First-principles data

formula, space group, case, functional, result
RhGdC6, "P6/mmm, #191", "ion: Cu, by: interstitial, directions: 1", a learned potential (on structures that it relaxed and DFT didn't), Cu interstitial migration barrier (MLIP) 0.17 eV
Os2ReTa2Zr, "P4/mmm, #123", "ion: Cu, by: interstitial, directions: 1", a learned potential (on structures that it relaxed and DFT didn't), Cu interstitial migration barrier (MLIP) 0.23 eV
Nb2N3, "Pnma, #62", "ion: Cu, by: interstitial", the learned potential PET-MAD (on structures that it relaxed and DFT didn't), Cu interstitial migration barrier (MLIP) 2.84 eV; MLFF-predicted migration energy Em for 3D diffusion of Cu_i 4.38 eV
HfTa4C5 (tetratantalum hafnium pentacarbide), "I4/m, #87", "ion: Cu, by: interstitial", the learned potential PET-MAD (on structures that it relaxed and DFT didn't), Cu interstitial migration barrier (MLIP) 1.93 eV; MLFF-predicted migration energy Em for 3D diffusion of Cu_i 2.48 eV